Simulation summary

According to optB86b-vdW, Sn3SiC4 (P-43m) (-2.4% biaxial strain in the (001) plane) has a volume of 14.2 Å3/atom.